DFT results

Formula  Symmetry  Functional  Mixing energy relative to AgIn₂ and AuIn₂ in the I4/mcm structure [meV/atom]
AgAuIn4  I422  hybrid DFT (HSE06)  -5.672
AgAu₃In₈  #89  HSE03  -4.443